First-principles data

With transition-state theory on ωB97M-V//r²SCAN+rVV10, we obtain for the reaction Br* + H* → HBr(g) (recombinative desorption) at two bonded surface atoms (Si-Br and C-H) on otherwise H-covered 4H-SiC(11-20) (1.07 nm² cell) (remark: r2SCAN+rVV10 missed its lab check on barriers; the products lie above the transition state; the saddle may be that of another motion) a lg(k/s⁻¹) at 1100 °C of 1.5, a lg(k/s⁻¹) at 1350 °C of 3.6 and a lg(k/s⁻¹) at 1600 °C of 5.1.
With transition-state theory on rev-vdW-DF2//r²SCAN+rVV10, we obtain for the etch step Br2(g) → Br (on 1 Al and 1 N) + Br (on 1 Al) (Br2 breaking its Br-Br bond) on (10-10) face of AlN with no preadsorbed species (0.93 nm² supercell) (remark: not checked against measurements; a lower path may exist) a log10(k/s⁻¹) for barrier crossing from the adsorbed state at 25 °C of 11.0, a log10(k/s⁻¹) for barrier crossing from the adsorbed state at 250 °C of 11.6 and a log10(k/s⁻¹) for barrier crossing from the adsorbed state at 600 °C of 11.9.
With transition-state theory on RPBE//r²SCAN+rVV10, we obtain for the etch step (*Ge)2(*SiH)GeF + HF(g) + H2O(g) → (*Ge)2GeF2 + *SiH2 + H2O(g) (HF breaking the Ge-Si dimer bond, with H2O as the proton's relay) on Si0.5Ge0.5(100)-(2×1) with its dimer atoms each bearing one H (surface unit cell of 1.22 nm²) (remark: r2SCAN+rVV10 missed its lab check on barriers; one random arrangement of the alloy) a log10(k/s⁻¹) from the adsorbed state at 25 °C of -16.6, a log10(k/s⁻¹) from the adsorbed state at 250 °C of -4.5 and a log10(k/s⁻¹) from the adsorbed state at 600 °C of 2.0.
Calculations on the reaction O-H* + O-ZnEt* → (O)2Zn* + C2H6 (later ligand exchange; following O-H* + ZnEt2 → O-ZnEt* + C2H6; the grafted Zn is bonded to one O and one OH of the surface) on hydroxylated wurtzite ZnO(0001) with 5.6×10¹⁴ cm⁻² bridging OH groups (surface cell area 1.08 nm²) with transition-state theory on HSE06-D3(BJ)//r²SCAN+rVV10 (remark: r2SCAN+rVV10 missed its lab check on barriers; may be largely strain; the polar slab has an unscreened field) yield a lg(k/s⁻¹) at 100 °C of -7.7, a lg(k/s⁻¹) at 200 °C of -3.6, a lg(k/s⁻¹) at 300 °C of -0.9 and a lg(k/s⁻¹) at 400 °C of 1.0.